We ran DFT (LDA) on rhombohedral ordered AlP₀.₅As₀.₅ (space group #160) and found that its computed smallest direct gap is 2.219 eV. When an ultrathin sheet of ZrS₂ (uniaxial strain of +1.5% parallel to the shortest primitive vector, no Poisson relaxation) is calculated with DFT-PBE, the energy relative to the unstrained cell is 1.910 meV/atom and the uniaxial stress, positive in tension is 1.081 N/m. When α-SnO (space group P4/nmm) is calculated with PBE+D3(BJ), the density of states within about 0.2 eV of the Fermi level is 0.034 states/eV per atom. We ran DFT-PBEsol on orthorhombic NbTi₂ZrHfN₅ (space group #44) (-1% axial strain in the [010] direction) and found that its density of states within about 0.2 eV of the Fermi level is 0.403 states/eV per atom, its energy relative to the unstrained cell is 2.140 meV/atom and its uniaxial stress, positive in tension is -6.226 GPa. We ran DFT (LDA) on monoclinic AlGa₂InSb₄ (space group #8) and found that its volume is 29.7 Å³ per atom. We ran DFT-PBE on rutile IrO₂ (under biaxial strain of +1.5% in the (110) plane) and found that its lowest optical phonon at the zone centre (negative if imaginary) is 168.3 cm⁻¹. We ran DFT (LDA) on an ultrathin sheet of InB₂N₃ and found that its ionization potential is 5.55 eV. When chalcopyrite AlLiTe₂ (with the lattice vectors of LiGaTe₂) is calculated with DFT-PBE, the lowest optical phonon at the zone centre (negative if imaginary) is 50.59 cm⁻¹.